Computed values

Electrons in Ag2SnTe3 [Cmc21] was studied in r²SCAN + spin-orbit coupling (remark: The undoped crystal's own electrons and holes change the coefficient by 10 μV/K or more up to 10¹⁹ per cm³ at 600 K and up to 10²⁰ at 900 K, and the second set's often at heavier doping and lower temperature too. Those values hang on the gap, and on giving electrons and holes the same relaxation time. r2SCAN usually makes a gap too narrow. HSE06 gives these bands a gap of 0.38 eV), where its Seebeck coefficient α for a doping density of 1e+18/cm³ at 600 K equals -118 μV K⁻¹, its Seebeck coefficient α for a doping density of 1e+19/cm³ at 600 K equals -185 μV K⁻¹, its Seebeck coefficient α for a doping density of 1e+20/cm³ at 600 K equals -165 μV K⁻¹ and its Seebeck coefficient α for a doping density of 1e+21/cm³ at 600 K equals -67 μV K⁻¹.

P-type carriers in Ba$_3$WO$_6$ [R$\bar{3}$, #148] was studied in r²SCAN + spin-orbit coupling (remark: The holes are so heavy that they may hop rather than move in bands, which the calculation assumes), where its Seebeck coefficient α for a doping density of 1e+18/cm³ at 600 K equals 847 μV K⁻¹, its Seebeck coefficient α for a doping density of 1e+19/cm³ at 600 K equals 648 μV K⁻¹, its Seebeck coefficient α for a doping density of 1e+20/cm³ at 600 K equals 450 μV K⁻¹ and its Seebeck coefficient α for a doping density of 1e+21/cm³ at 600 K equals 254 μV K⁻¹.

Within hybrid DFT (HSE06), holes in TlTmS2 [R-3m] is found to have a Seebeck coefficient α for a doping density of 1e+18/cm³ at 600 K of 463 μV K⁻¹, a Seebeck coefficient α for a doping density of 1e+19/cm³ at 600 K of 269 μV K⁻¹ and a Seebeck coefficient α for a doping density of 1e+20/cm³ at 600 K of 106 μV K⁻¹.

Within HSE06 + spin-orbit coupling, p-type carriers in LiGaRh$_4$O$_8$ [F$\bar{4}$3m, #216] is found to have a Seebeck coefficient α for a doping density of 1e+18/cm³ at 600 K of 835 μV K⁻¹, a Seebeck coefficient α for a doping density of 1e+19/cm³ at 600 K of 637 μV K⁻¹, a Seebeck coefficient α for a doping density of 1e+20/cm³ at 600 K of 439 μV K⁻¹ and a Seebeck coefficient α for a doping density of 1e+21/cm³ at 600 K of 245 μV K⁻¹.

P-type carriers in InGa$_7$As$_8$ [F$\bar{4}$3m, #216] was studied in r²SCAN + spin-orbit coupling (remark: The undoped crystal's own electrons and holes change the coefficient by 10 μV/K or more up to 10¹⁸ per cm³ at 900 K, and the second set's often at heavier doping and lower temperature too. Those values hang on the gap, and on giving electrons and holes the same relaxation time. r2SCAN usually makes a gap too narrow. HSE06 gives these bands a gap of 1.00 eV), where its Seebeck coefficient α for a doping density of 1e+18/cm³ at 600 K equals 549 μV K⁻¹, its Seebeck coefficient α for a doping density of 1e+19/cm³ at 600 K equals 360 μV K⁻¹, its Seebeck coefficient α for a doping density of 1e+20/cm³ at 600 K equals 184 μV K⁻¹ and its Seebeck coefficient α for a doping density of 1e+21/cm³ at 600 K equals 75 μV K⁻¹.

Within r²SCAN + spin-orbit coupling, mobile electrons in RbSr(CO$_3$)F [P$\bar{6}$m2, #187] is found to have a Seebeck coefficient α for a doping density of 1e+18/cm³ at 600 K of -512 μV K⁻¹, a Seebeck coefficient α for a doping density of 1e+19/cm³ at 600 K of -316 μV K⁻¹ and a Seebeck coefficient α for a doping density of 1e+20/cm³ at 600 K of -137 μV K⁻¹.

Mobile electrons in AgHg$_2$InSe$_4$ [Cm, #8] was studied in HSE06 + spin-orbit coupling, where its Seebeck coefficient α for a doping density of 1e+18/cm³ at 600 K equals -172 μV K⁻¹ and its Seebeck coefficient α for a doping density of 1e+19/cm³ at 600 K equals -94 μV K⁻¹.

Mobile electrons in MgMo$_3$S$_4$ [P$\bar{1}$, #2] was studied in r²SCAN + spin-orbit coupling (remark: The undoped crystal's own electrons and holes change the coefficient by 10 μV/K or more up to 10¹⁸ per cm³ at 900 K, and the second set's often at heavier doping and lower temperature too. Those values hang on the gap, and on giving electrons and holes the same relaxation time. r2SCAN usually makes a gap too narrow. HSE06 gives these bands a gap of 1.89 eV), where its Seebeck coefficient α for a doping density of 1e+18/cm³ at 600 K equals -704 μV K⁻¹, its Seebeck coefficient α for a doping density of 1e+19/cm³ at 600 K equals -506 μV K⁻¹, its Seebeck coefficient α for a doping density of 1e+20/cm³ at 600 K equals -309 μV K⁻¹ and its Seebeck coefficient α for a doping density of 1e+21/cm³ at 600 K equals -122 μV K⁻¹.

Within r²SCAN + spin-orbit coupling, electrons in In3GaF6 [Fmmm] is found to have a Seebeck coefficient α for a doping density of 1e+18/cm³ at 600 K of -634 μV K⁻¹, a Seebeck coefficient α for a doping density of 1e+19/cm³ at 600 K of -436 μV K⁻¹, a Seebeck coefficient α for a doping density of 1e+20/cm³ at 600 K of -246 μV K⁻¹ and a Seebeck coefficient α for a doping density of 1e+21/cm³ at 600 K of -85 μV K⁻¹.

Within HSE06 + spin-orbit coupling, mobile electrons in AgZnVO$_4$ [I$\bar{4}$, #82] is found to have a Seebeck coefficient α for a doping density of 1e+18/cm³ at 600 K of -654 μV K⁻¹, a Seebeck coefficient α for a doping density of 1e+19/cm³ at 600 K of -456 μV K⁻¹, a Seebeck coefficient α for a doping density of 1e+20/cm³ at 600 K of -264 μV K⁻¹ and a Seebeck coefficient α for a doping density of 1e+21/cm³ at 600 K of -113 μV K⁻¹.

Within r²SCAN + spin-orbit coupling, p-type carriers in SeO$_2$ [P2$_1$2$_1$2$_1$, #19] (remark: The holes are so heavy that they may hop rather than move in bands, which the calculation assumes) is found to have a Seebeck coefficient α for a doping density of 1e+18/cm³ at 600 K of 874 μV K⁻¹, a Seebeck coefficient α for a doping density of 1e+19/cm³ at 600 K of 675 μV K⁻¹, a Seebeck coefficient α for a doping density of 1e+20/cm³ at 600 K of 477 μV K⁻¹ and a Seebeck coefficient α for a doping density of 1e+21/cm³ at 600 K of 276 μV K⁻¹.

Mobile electrons in K$_2$LiAlP$_2$ [Ibam, #72] was studied in r²SCAN + spin-orbit coupling, where its Seebeck coefficient α for a doping density of 1e+18/cm³ at 600 K equals -590 μV K⁻¹, its Seebeck coefficient α for a doping density of 1e+19/cm³ at 600 K equals -393 μV K⁻¹, its Seebeck coefficient α for a doping density of 1e+20/cm³ at 600 K equals -211 μV K⁻¹ and its Seebeck coefficient α for a doping density of 1e+21/cm³ at 600 K equals -104 μV K⁻¹.

Within r²SCAN + spin-orbit coupling, mobile electrons in NaBaP [P$\bar{6}$2m, #189] is found to have a Seebeck coefficient α for a doping density of 1e+18/cm³ at 600 K of -500 μV K⁻¹, a Seebeck coefficient α for a doping density of 1e+19/cm³ at 600 K of -306 μV K⁻¹, a Seebeck coefficient α for a doping density of 1e+20/cm³ at 600 K of -134 μV K⁻¹ and a Seebeck coefficient α for a doping density of 1e+21/cm³ at 600 K of -40 μV K⁻¹.

Within HSE06 + spin-orbit coupling, p-type carriers in ZnPtF$_6$ [R$\bar{3}$, #148] (remark: The holes are so heavy that they may hop rather than move in bands, which the calculation assumes) is found to have a Seebeck coefficient α for a doping density of 1e+18/cm³ at 600 K of 858 μV K⁻¹, a Seebeck coefficient α for a doping density of 1e+19/cm³ at 600 K of 660 μV K⁻¹, a Seebeck coefficient α for a doping density of 1e+20/cm³ at 600 K of 461 μV K⁻¹ and a Seebeck coefficient α for a doping density of 1e+21/cm³ at 600 K of 260 μV K⁻¹.

Within HSE06 + spin-orbit coupling, holes in La2SnO5 [Pnma] (remark: The holes are so heavy that they may hop rather than move in bands, which the calculation assumes) is found to have a Seebeck coefficient α for a doping density of 1e+18/cm³ at 600 K of 806 μV K⁻¹, a Seebeck coefficient α for a doping density of 1e+19/cm³ at 600 K of 607 μV K⁻¹, a Seebeck coefficient α for a doping density of 1e+20/cm³ at 600 K of 409 μV K⁻¹ and a Seebeck coefficient α for a doping density of 1e+21/cm³ at 600 K of 211 μV K⁻¹.

Mobile electrons in CsAlMo$_2$O$_8$ [P$\bar{3}$m1, #164] was studied in HSE06 + spin-orbit coupling, where its Seebeck coefficient α for a doping density of 1e+18/cm³ at 600 K equals -810 μV K⁻¹, its Seebeck coefficient α for a doping density of 1e+19/cm³ at 600 K equals -612 μV K⁻¹, its Seebeck coefficient α for a doping density of 1e+20/cm³ at 600 K equals -413 μV K⁻¹ and its Seebeck coefficient α for a doping density of 1e+21/cm³ at 600 K equals -216 μV K⁻¹.

Within r²SCAN + spin-orbit coupling, p-type carriers in SrO$_2$ [I4/mmm, #139] is found to have a Seebeck coefficient α for a doping density of 1e+18/cm³ at 600 K of 813 μV K⁻¹, a Seebeck coefficient α for a doping density of 1e+19/cm³ at 600 K of 615 μV K⁻¹, a Seebeck coefficient α for a doping density of 1e+20/cm³ at 600 K of 417 μV K⁻¹ and a Seebeck coefficient α for a doping density of 1e+21/cm³ at 600 K of 228 μV K⁻¹.

Mobile electrons in Y$_2$GeO$_5$ [Pnma, #62] was studied in r²SCAN + spin-orbit coupling, where its Seebeck coefficient α for a doping density of 1e+18/cm³ at 600 K equals -491 μV K⁻¹, its Seebeck coefficient α for a doping density of 1e+19/cm³ at 600 K equals -296 μV K⁻¹ and its Seebeck coefficient α for a doping density of 1e+20/cm³ at 600 K equals -124 μV K⁻¹.

P-type carriers in CdZnSi$_2$P$_4$ [I$\bar{4}$, #82] was studied in HSE06 + spin-orbit coupling, where its Seebeck coefficient α for a doping density of 1e+18/cm³ at 600 K equals 670 μV K⁻¹, its Seebeck coefficient α for a doping density of 1e+19/cm³ at 600 K equals 472 μV K⁻¹, its Seebeck coefficient α for a doping density of 1e+20/cm³ at 600 K equals 284 μV K⁻¹ and its Seebeck coefficient α for a doping density of 1e+21/cm³ at 600 K equals 128 μV K⁻¹.

P-type carriers in SrVAsO$_6$ [P$\bar{3}$1c, #163] was studied in r²SCAN + spin-orbit coupling (remark: The holes are so heavy that they may hop rather than move in bands, which the calculation assumes), where its Seebeck coefficient α for a doping density of 1e+18/cm³ at 600 K equals 852 μV K⁻¹, its Seebeck coefficient α for a doping density of 1e+19/cm³ at 600 K equals 653 μV K⁻¹, its Seebeck coefficient α for a doping density of 1e+20/cm³ at 600 K equals 455 μV K⁻¹ and its Seebeck coefficient α for a doping density of 1e+21/cm³ at 600 K equals 259 μV K⁻¹.

P-type carriers in CdBeS$_2$ [Pmc2$_1$, #26] was studied in HSE06 + spin-orbit coupling, where its Seebeck coefficient α for a doping density of 1e+18/cm³ at 600 K equals 593 μV K⁻¹, its Seebeck coefficient α for a doping density of 1e+19/cm³ at 600 K equals 395 μV K⁻¹, its Seebeck coefficient α for a doping density of 1e+20/cm³ at 600 K equals 208 μV K⁻¹ and its Seebeck coefficient α for a doping density of 1e+21/cm³ at 600 K equals 84 μV K⁻¹.

P-type carriers in Sr$_2$CaPN [P4/mmm, #123] was studied in r²SCAN + spin-orbit coupling (remark: The undoped crystal's own electrons and holes change the coefficient by 10 μV/K or more up to 10¹⁹ per cm³ at 900 K, and the second set's often at heavier doping and lower temperature too. Those values hang on the gap, and on giving electrons and holes the same relaxation time. r2SCAN usually makes a gap too narrow. HSE06 gives these bands a gap of 1.06 eV), where its Seebeck coefficient α for a doping density of 1e+18/cm³ at 600 K equals 550 μV K⁻¹, its Seebeck coefficient α for a doping density of 1e+19/cm³ at 600 K equals 358 μV K⁻¹, its Seebeck coefficient α for a doping density of 1e+20/cm³ at 600 K equals 179 μV K⁻¹ and its Seebeck coefficient α for a doping density of 1e+21/cm³ at 600 K equals 75 μV K⁻¹.

Electrons in BaCa2O3 [P-3m1] was studied in r²SCAN + spin-orbit coupling, where its Seebeck coefficient α for a doping density of 1e+18/cm³ at 600 K equals -634 μV K⁻¹, its Seebeck coefficient α for a doping density of 1e+19/cm³ at 600 K equals -436 μV K⁻¹, its Seebeck coefficient α for a doping density of 1e+20/cm³ at 600 K equals -244 μV K⁻¹ and its Seebeck coefficient α for a doping density of 1e+21/cm³ at 600 K equals -87 μV K⁻¹.

P-type carriers in Sr$_3$Te$_4$O$_{11}$ [P$\bar{1}$, #2] was studied in r²SCAN + spin-orbit coupling (remark: The holes are so heavy that they may hop rather than move in bands, which the calculation assumes), where its Seebeck coefficient α for a doping density of 1e+18/cm³ at 600 K equals 762 μV K⁻¹, its Seebeck coefficient α for a doping density of 1e+19/cm³ at 600 K equals 563 μV K⁻¹, its Seebeck coefficient α for a doping density of 1e+20/cm³ at 600 K equals 364 μV K⁻¹ and its Seebeck coefficient α for a doping density of 1e+21/cm³ at 600 K equals 161 μV K⁻¹.